DFT results

Within SCAN, CoRuSi$_4$ (#166) (remark: doubtful: it includes the strain energy of another functional's geometry) is found to have an E$_f$ of -0.3 eV atom⁻¹.
Within revTPSS, Mn3Co3Sn2 (P-4m2) (remark: doubtful: it includes the strain energy of another functional's geometry) is found to have an E$_f$ of 0.0 eV atom⁻¹.
Ni$_6$Fe$_3$TbP$_5$ (#194) was studied in DFT-PBE, where its E$_f$ equals -0.6 eV atom⁻¹.
ordered Hf$_{0.25}$Ti$_{0.75}$Si$_2$ (#21) was studied in DFT-PBE, where its E$_f$ equals -0.5 eV atom⁻¹.
WNiCuAl (P4mm) was studied in LAK (remark: doubtful: it includes the strain energy of another functional's geometry), where its E$_f$ equals -0.1 eV atom⁻¹.
Within DFT (r2SCAN), HgKSb (#186) is found to have an E$_f$ of -0.4 eV atom⁻¹.
Ni$_2$PdPtSi$_4$ (#6) was studied in SevenNet-l3i5 (machine-learned potential), where its E$_f$ equals -0.6 eV atom⁻¹.
Within DFT-PBE, TiLaSbO$_6$ (#149) is found to have an E$_f$ of -2.6 eV atom⁻¹.
Within DFT-PBE, Rb2Cu2Cl3Br3 (Cm) (remark: doubtful: it includes the strain energy of another functional's geometry) is found to have an E$_f$ of -1.0 eV atom⁻¹.
Within rVV10, beta-molybdenum diboride (#166) (remark: doubtful: it includes the strain energy of another functional's geometry) is found to have an E$_f$ of -0.4 eV atom⁻¹. Measurements on MoB2 (hexagonal, P6/mmm) find a formation enthalpy of -96.2 kJ/mol (298 K).
BiTiSr$_2$O$_6$ (#123) was studied in LAK (remark: doubtful: it includes the strain energy of another functional's geometry), where its E$_f$ equals -2.6 eV atom⁻¹.
NiYBO$_4$ (#62) was studied in PBE+U, where its E$_f$ equals -2.8 eV atom⁻¹.
CoWSi (#62) was studied in PET-OMat-S (machine-learned potential), where its E$_f$ equals -0.4 eV atom⁻¹.
In$_3$NPAs (#156) was studied in PET-OMAD-S (machine-learned potential), where its E$_f$ equals 0.0 eV atom⁻¹.
ZrTi3O8 (P-4m2) was studied in SevenNet-l3i5 (machine-learned potential), where its E$_f$ equals -3.1 eV atom⁻¹.
Within DFT-PBEsol, sodium bismuth disulfide (NaBiS$_2$) (#166) is found to have an E$_f$ of -0.8 eV atom⁻¹.